Computed values

compound & space group & case & functional & remark & result \\
\hline
K2MnHgCl6 & P-1 & I substituting for Cl (site 2 of 3), 1 in 18 & DFT (r2SCAN) & not the ground state & net magnetic moment of the simulation cell (spin only) 15 μ_B; largest local magnetic moment (spin contribution) 4.497 μ_B \\
KCaSbI6 & P312 & (11-20) surface, 3.9 Å film & DFT (r2SCAN) & - & electron affinity χ 4.25 eV \\
clinopyroxene MgGeO3 & C2/c & Si substituting for Ge, 1 in 8 & MACE-MPA-0 (machine-learned potential) & - & substitution energy E$_{sub}$ -3.22 eV \\
B2 PdAl & Pm-3m & Sb substituting for Pd, 1 in 16 & r²SCAN+rVV10 & doubtful & substitution energy E$_{sub}$ 3.60 eV \\
MgScIr2Ga2 & - & (11-20) film, about 9 Å thick & HISS & - & calculated VBM–CBM gap 0.00 eV \\
InGa2N3 & Pmn21 & Sn substituting for In, 1 in 4 & DFT (r2SCAN) & - & calculated largest spacing between adjacent energy levels near the Fermi level 0.819 eV; calculated energy separation between the highest filled and lowest empty states 0.000 eV \\
Nb14WPt & Cmmm & - & DFT (PBEsol) & - & electronic density of states near the Fermi level (within about 0.4 eV) 1.010 states/eV per atom \\
L10 PtCo & P4/mmm, No. 123 & lutetium-for-platinum substitution, 1 in 16 & mBEEF & doubtful: it includes the strain energy of another functional's geometry & substitution energy E$_{sub}$ -1.07 eV \\
Ni$_3$PtCoFe$_3$ & Fmmm, No. 69 & neutral iron-on-nickel antisite defect (site 3 of 3), 32-atom cell & hybrid DFT (HSE06) & - & electronic density of states near the Fermi level (within about 0.4 eV) 0.280 states/eV per atom; electron spin polarization in an energy window around E$_F$ -36.01 %; net magnetic moment of the simulation cell (spin only) 57.7 μ_B; largest local magnetic moment (spin contribution) 3.352 μ_B \\
Mg2ScCu & P4mm & neutral Cu-on-Sc antisite, 32-atom cell & DFT (r2SCAN) & - & average outward movement of the atoms coordinating the defect site 0.013 Å; largest host-atom relaxation distance 0.134 Å \\
BiPdCa & - & (100)-oriented film, about 11 Å thick (on the ordered crystal's own axes), with In for the outermost Bi & DFT (PBEsol) & - & avg. NN distance r$_{NN}$ 2.799 Å; thickness between the outermost atoms 11.02 Å; distance from a substituted site to the nearest host atom in the film 2.637 Å \\
Pt$_2$MoSi$_3$ & Pmc2$_1$, No. 26 & copper-for-platinum substitution (10-fold site), 1 in 8 & DFT (PBEsol) & - & electronic density of states near the Fermi level (within about 0.4 eV) 0.253 states/eV per atom \\
Mo$_4$V & C2/m, No. 12 & (0 1 0) surface plane, 6.6 Å film & HSEsol+SOC & - & vacuum work function 4.86 eV \\
AgNCO & P21/m & Li substituting for Ag, 12.5% Li & HSE06+D3 & - & calculated largest spacing between adjacent energy levels near the Fermi level 4.536 eV; calculated energy separation between the highest filled and lowest empty states 4.536 eV \\
Ga$_3$In$_3$P$_2$Sb$_4$ & Cm, No. 8 & neutral phosphorus vacancy (site 1 of 2), 36-atom cell & DFT (PBEsol) & - & electronic density of states near the Fermi level (within about 0.4 eV) 0.238 states/eV per atom \\
GaV$_4$MgC$_2$ & P$\bar{6}$m2, No. 187 & (11$\bar{2}$0) surface plane, 5.8 Å film & HSEsol & doubtful: it includes the strain energy of another functional's geometry & E$_{surf}$ 2.79 J/m2 \\
Fe$_2$PdNi$_5$ & I4/mmm, No. 139 & - & DFT (r2SCAN) & - & electronic density of states near the Fermi level (within about 0.4 eV) 0.638 states/eV per atom; electron spin polarization in an energy window around E$_F$ -59.48 %; largest local magnetic moment (spin contribution) 3.216 μ_B \\
TaNb3Co8 & P3m1 & neutral Nb vacancy (next to 12 Co and 4 Nb), 36-atom cell, from the pure elements & PET-OMat-S (machine-learned potential) & - & energy of formation 1.97 eV \\
Au$_2$YMg$_2$ & I4/mmm, No. 139 & (1 0 0) surface plane, 6.1 Å film & TM & doubtful: it includes the strain energy of another functional's geometry & E$_{surf}$ 1.18 J/m2 \\
BaBi2F12 & P-1 & O substituting for F (site 4 of 6), 1 in 24 & r²SCAN+D3(BJ) & doubtful & substitution energy E$_{sub}$ 3.33 eV \\
In$_3$ZnBa & I4mm, No. 107 & - & r²SCAN+D3(BJ) & - & electronic density of states near the Fermi level (within about 0.4 eV) 0.337 states/eV per atom \\
ScBr$_3$ & - & oxygen-for-bromine substitution in a sheet, 1 in 24 & DFT (PBEsol) & - & vacuum work function 7.21 eV \\
Al$_3$GaInN$_5$ & Cm, No. 8 & neutral aluminum vacancy (site 3 of 3), 30-atom cell & optB88-vdW & - & calculated largest spacing between adjacent energy levels near the Fermi level 1.475 eV; calculated energy separation between the highest filled and lowest empty states 0.134 eV \\
Zn$_3$CdSe$_2$Te$_2$ & R3m, No. 160 & (11$\bar{2}$0) surface plane, 6.3 Å film & HISS & - & calculated VBM–CBM gap 2.88 eV \\
CoFe$_3$V$_4$Ta$_4$ & P4/nbm, No. 125 & - & hybrid DFT (HSE06) & doubtful: the cell isn't fully relaxed & electronic density of states near the Fermi level (within about 0.4 eV) 0.710 states/eV per atom; mixing energy relative to TaVCo and TaVFe in the P4/nbm structure -1.566 meV per atom \\
GaTi$_2$C & R3m, No. 160 & (11$\bar{2}$0) surface plane, 6.1 Å film & r²SCAN+SOC & - & electronic density of states near the Fermi level (within about 0.2 eV) 0.821 states/eV per atom \\
WMoCuAl9 & P312 & Ga substituting for Al (site 4 of 4), 1 in 27 & hybrid DFT (HSE06) & - & substitution energy E$_{sub}$ 0.27 eV \\
FeCrSi & F$\bar{4}$3m, No. 216 & - & hybrid DFT (HSE06) & doubtful: it includes the strain energy of another functional's geometry & E$_f$ 0.56 eV per atom \\
Sc$_2$PBi & R3m, No. 160 & (11$\bar{2}$0) surface plane, 3.7 Å film & hybrid DFT (HSE06) & doubtful & electron affinity χ 3.80 eV \\
Ti$_3$Hf$_3$GeSi$_2$ & P31m, No. 157 & zirconium-for-hafnium substitution, 1 in 9 & DFT (r2SCAN) & - & electronic density of states near the Fermi level (within about 0.4 eV) 0.595 states/eV per atom \\
PbYbLi & P$\bar{6}$m2, No. 187 & (11$\bar{2}$0) surface plane, 4.8 Å film & DFT (r2SCAN) & doubtful & electronic density of states near the Fermi level (within about 0.2 eV) 3.869 states/eV per atom \\
Au6Ag5Sn & C2/m & (010) surface, 13.1 Å film & r²SCAN+SOC & doubtful: it includes the strain energy of another functional's geometry & E$_{surf}$ 1.01 J/m2 \\